Calculated properties

## lithium aluminum oxide Li5AlO4 (Pmmn)
G0W0 with the Bethe-Salpeter equation (from r²SCAN) results
calculated optical bandgap at the G0W0/BSE level: 7.40 eV
energy of the lowest-lying direct excitonic state at the G₀W₀+BSE level: 7.46 eV
calculated E_b of the optical-gap exciton: 1.00 eV

## Ti3SnO8 (P2)
G0W0 with the Bethe-Salpeter equation (from r²SCAN) results
remark: estimated for the indirect exciton, with the direct one at 3.94 eV
calculated optical bandgap at the G0W0/BSE level: 3.73 eV

## hafnium tin oxide Hf5Sn7O24 (Pmmm)
G0W0 with the Bethe-Salpeter equation (from r²SCAN) results
calculated optical bandgap at the G0W0/BSE level: 4.11 eV
energy of the lowest-lying direct excitonic state at the G₀W₀+BSE level: 4.11 eV
calculated E_b of the optical-gap exciton: 0.29 eV

## Y2ThSiON4 (I4/mcm)
G0W0 with the Bethe-Salpeter equation (from r²SCAN) results
calculated optical bandgap at the G0W0/BSE level: 3.20 eV
energy of the lowest-lying direct excitonic state at the G₀W₀+BSE level: 3.20 eV
calculated E_b of the optical-gap exciton: 0.17 eV

## BeGeAs2 (I-42d)
G0W0 with the Wannier-Mott model (from r²SCAN) results
remark: estimated for the indirect exciton, with the direct one at 1.86 eV, and with the binding by the Wannier-Mott model
calculated optical bandgap at the G0W0/BSE level: 1.49 eV

## H2SiCO (Pnma)
G0W0 with the Bethe-Salpeter equation (from r²SCAN) results
calculated optical bandgap at the G0W0/BSE level: 6.84 eV
energy of the lowest-lying direct excitonic state at the G₀W₀+BSE level: 6.84 eV
calculated E_b of the optical-gap exciton: 0.63 eV

## Ag2CdSiTeS3 (Cm)
G0W0 with the Wannier-Mott model (from r²SCAN) results
remark: estimated for the indirect exciton, with the direct one at 1.82 eV, and with the binding by the Wannier-Mott model
calculated optical bandgap at the G0W0/BSE level: 1.63 eV

## Mg3Si4H4Br6 (P-3m1)
G0W0 with the Bethe-Salpeter equation (from r²SCAN) results
remark: estimated for the indirect exciton, with the direct one at 3.57 eV
calculated optical bandgap at the G0W0/BSE level: 3.28 eV

## calcium indium selenide CaIn2Se4 (R-3m)
G0W0 with the Wannier-Mott model (from r²SCAN) results
remark: with the binding by the Wannier-Mott model
calculated optical bandgap at the G0W0/BSE level: 1.38 eV
energy of the lowest-lying direct excitonic state at the G₀W₀+BSE level: 1.38 eV

## Ba3AlO3NHF (Pnma)
G0W0 with the Bethe-Salpeter equation (from r²SCAN) results
calculated optical bandgap at the G0W0/BSE level: 4.92 eV
energy of the lowest-lying direct excitonic state at the G₀W₀+BSE level: 4.92 eV
calculated E_b of the optical-gap exciton: 0.70 eV

## zirconium tin oxide ZrSnO3 (P21/c)
G0W0 with the Bethe-Salpeter equation (from r²SCAN) results
remark: estimated for the indirect exciton, with the direct one at 3.33 eV
calculated optical bandgap at the G0W0/BSE level: 3.23 eV

## RbPb2I4Br (I4/mcm)
G0W0 with the Bethe-Salpeter equation (from r²SCAN) results
calculated optical bandgap at the G0W0/BSE level: 3.49 eV
energy of the lowest-lying direct excitonic state at the G₀W₀+BSE level: 3.56 eV
calculated E_b of the optical-gap exciton: 0.23 eV

## TiV2MoO10 (Pc)
G0W0 with the Bethe-Salpeter equation (from r²SCAN) results
remark: estimated for the indirect exciton, with the direct one at 3.09 eV
calculated optical bandgap at the G0W0/BSE level: 2.92 eV

## Ag4BeAl2Si3O12 (P-42c)
G0W0 with the Bethe-Salpeter equation (from r²SCAN) results
calculated optical bandgap at the G0W0/BSE level: 3.75 eV
energy of the lowest-lying direct excitonic state at the G₀W₀+BSE level: 3.75 eV
calculated E_b of the optical-gap exciton: 1.18 eV

## Li4Mg24Zn8Hf3O40 (P1)
G0W0 with the Bethe-Salpeter equation (from r²SCAN) results
calculated optical bandgap at the G0W0/BSE level: 4.28 eV
energy of the lowest-lying direct excitonic state at the G₀W₀+BSE level: 4.30 eV
calculated E_b of the optical-gap exciton: 1.45 eV

## Mg5O4Te (P-421m)
G0W0 with the Bethe-Salpeter equation (from r²SCAN) results
calculated optical bandgap at the G0W0/BSE level: 2.99 eV
energy of the lowest-lying direct excitonic state at the G₀W₀+BSE level: 3.02 eV
calculated E_b of the optical-gap exciton: 0.26 eV

## calcium oxide CaO
G0W0 with the Bethe-Salpeter equation (from r²SCAN) results
remark: estimated for the indirect exciton, with the direct one at 6.37 eV
calculated optical bandgap at the G0W0/BSE level: 5.92 eV
observed: band gap = 7.0 eV (NaCl type, approximate value)

## titanium tin oxide TiSnO4 (P2/c)
G0W0 with the Bethe-Salpeter equation (from r²SCAN) results
remark: estimated for the indirect exciton, with the direct one at 4.19 eV
calculated optical bandgap at the G0W0/BSE level: 4.00 eV

## ScAlO3 perovskite (Pnma)
G0W0 with the Bethe-Salpeter equation (from r²SCAN) results
remark: estimated for the indirect exciton, with the direct one at 6.95 eV
calculated optical bandgap at the G0W0/BSE level: 6.79 eV

## BiMgSbO6 (P42nm)
G0W0 with the Wannier-Mott model (from r²SCAN) results
remark: with the binding by the Wannier-Mott model
calculated optical bandgap at the G0W0/BSE level: 2.04 eV
energy of the lowest-lying direct excitonic state at the G₀W₀+BSE level: 2.04 eV

## AlSbO4 (I41md)
G0W0 with the Bethe-Salpeter equation (from r²SCAN) results
calculated optical bandgap at the G0W0/BSE level: 4.11 eV
energy of the lowest-lying direct excitonic state at the G₀W₀+BSE level: 4.11 eV
calculated E_b of the optical-gap exciton: 0.31 eV

## ScIn5GaAl5TeS17 (P1)
G0W0 with the Bethe-Salpeter equation (from r²SCAN) results
calculated optical bandgap at the G0W0/BSE level: 3.25 eV
energy of the lowest-lying direct excitonic state at the G₀W₀+BSE level: 3.27 eV
calculated E_b of the optical-gap exciton: 0.31 eV

## Rb2MgHfO2F4 (P4/mmm)
G0W0 with the Bethe-Salpeter equation (from r²SCAN) results
remark: estimated for the indirect exciton, with the direct one at 5.57 eV
calculated optical bandgap at the G0W0/BSE level: 4.93 eV

## magnesium zinc oxide MgZnO2 (I41/amd)
G0W0 with the Bethe-Salpeter equation (from r²SCAN) results
remark: estimated for the indirect exciton, with the direct one at 5.35 eV
calculated optical bandgap at the G0W0/BSE level: 4.18 eV
observed: Mg0.5Zn0.5O (alloy): band gap = 4.5 eV (film, metastable solid solution)